rearranged form of bare β-Ga2O3(010), after replacing 0.7 O per nm² by S, 1.37 nm² cell; r²SCAN+rVV10; highest occupied level of the slab's upper half (relative to vacuum) -6.91 eV; lowest unoccupied level of the slab's upper half (relative to vacuum) -4.70 eV
hydroxylated anatase TiO2(001), with 4.7 terminal OH per nm², after adsorbing 4.7 HCl per nm², 1.28 nm² cell; r²SCAN+rVV10; highest occupied level of the slab's upper half (relative to vacuum) -8.21 eV; lowest unoccupied level of the slab's upper half (relative to vacuum) -5.78 eV
bare Si0.5Ge0.5(100), with buckled dimers (p(2×2)), 1.23 nm² cell; r²SCAN+rVV10 (remark: one random arrangement of the alloy); highest occupied level of the slab's upper half (relative to vacuum) -5.28 eV; lowest unoccupied level of the slab's upper half (relative to vacuum) -4.82 eV
initially bare AlN(10-10), after adsorbing 19.4 F per nm², 0.93 nm² cell; HSE06//r²SCAN+rVV10 (remark: a rebuilt layer, which a real surface needn't reach); highest occupied level of the slab's upper half (relative to vacuum) -7.68 eV; lowest unoccupied level of the slab's upper half (relative to vacuum) -3.26 eV
hydroxylated rutile SnO2(110), with 4.7 terminal OH and 4.7 bridging OH per nm², after adsorbing 6.2 HCl per nm², 1.29 nm² cell; r²SCAN+rVV10 (remark: sensitive to the slab's thickness); highest occupied level of the slab's upper half (relative to vacuum) -7.81 eV; lowest unoccupied level of the slab's upper half (relative to vacuum) -6.33 eV
initially clean β-Si₃N₄(101̄0) surface after adsorption of 2.3 HCl molecules per nm², 1.32 nm² cell; HSE06//r²SCAN+rVV10 (remark: a rebuilt layer, which a real surface needn't reach); highest occupied level of the slab's upper half (relative to vacuum) -6.26 eV; lowest unoccupied level of the slab's upper half (relative to vacuum) -2.38 eV
amorphous InGaZnO₄ with 3.4 oxygen atoms per nm² of its clean surface exchanged for fluorine at 2 F per O, 1.16 nm² cell; HSE06//r²SCAN+rVV10 (remark: a rebuilt layer, which a real surface needn't reach; one patch of a glass that a learned potential made); highest occupied level of the slab's upper half (relative to vacuum) -8.69 eV; lowest unoccupied level of the slab's upper half (relative to vacuum) -4.50 eV
initially bare InP(110), after adsorbing 6.1 HF per nm², 1.47 nm² cell; r²SCAN+rVV10 (remark: this method missed its lab check on level shifts); highest occupied level of the slab's upper half (relative to vacuum) -5.88 eV; lowest unoccupied level of the slab's upper half (relative to vacuum) -4.37 eV
GaN(0001) having three Ga–OH and one Ga–H₂O per four top-layer Ga atoms, with 1.0 Ga–OH per nm² then converted to Ga–Cl, 1.05 nm² cell; r²SCAN+rVV10 (remark: the polar slab has an unscreened field; the starting surface has a lower form); highest occupied level of the slab's upper half (relative to vacuum) -6.67 eV; lowest unoccupied level of the slab's upper half (relative to vacuum) -3.18 eV
reconstruction of the F-bearing fluorinated (101̄0) face of hexagonal wurtzite ZnO, with 0.7 O removed per nm² and 2 F put in place of each, 1.34 nm² cell; HSE06//r²SCAN+rVV10 (remark: a rebuilt layer, which a real surface needn't reach); highest occupied level of the slab's upper half (relative to vacuum) -8.42 eV; lowest unoccupied level of the slab's upper half (relative to vacuum) -5.14 eV
HF-exposed a-HfO₂ (initially 6.7 OH/nm²), HF uptake 3.3 nm⁻², 1.20 nm² cell; r²SCAN+rVV10 (remark: a rebuilt layer, which a real surface needn't reach; one patch of a glass that a learned potential made); highest occupied level of the slab's upper half (relative to vacuum) -6.31 eV; lowest unoccupied level of the slab's upper half (relative to vacuum) -1.72 eV
a rearranged form of amorphous Al2O3 with OH, after replacing 5.4 OH per nm² by F, 1.11 nm² cell; HSE06//r²SCAN+rVV10 (remark: a rebuilt layer, which a real surface needn't reach; one patch of a glass that a learned potential made); highest occupied level of the slab's upper half (relative to vacuum) -8.31 eV; lowest unoccupied level of the slab's upper half (relative to vacuum) -2.20 eV
HF/GaAs(110) (4.4 molecules nm⁻² adsorbed on the clean surface), 1.35 nm² cell; HSE06//r²SCAN+rVV10 (remark: r2SCAN+rVV10 missed its lab check on level shifts); highest occupied level of the slab's upper half (relative to vacuum) -6.47 eV; lowest unoccupied level of the slab's upper half (relative to vacuum) -4.48 eV
rearranged fluorinated m-ZrO₂(1̄11) with surface F, after HF adsorption to a coverage of 6.0 nm⁻², 1.33 nm² cell; r²SCAN+rVV10 (remark: a rebuilt layer, which a real surface needn't reach); highest occupied level of the slab's upper half (relative to vacuum) -9.05 eV; lowest unoccupied level of the slab's upper half (relative to vacuum) -4.65 eV
initially bare bixbyite Y₂O₃(111) surface at an adsorbed HF coverage of 1.5 nm⁻², 1.94 nm² cell; HSE06//r²SCAN+rVV10; highest occupied level of the slab's upper half (relative to vacuum) -6.32 eV; lowest unoccupied level of the slab's upper half (relative to vacuum) -1.24 eV
OH-terminated a-SiO₂ with 0.7 HCl/nm² adsorbed (rearranged structure), 1.45 nm² cell; HSE06//r²SCAN+rVV10 (remark: one patch of a glass that a learned potential made); highest occupied level of the slab's upper half (relative to vacuum) -9.04 eV; lowest unoccupied level of the slab's upper half (relative to vacuum) -1.69 eV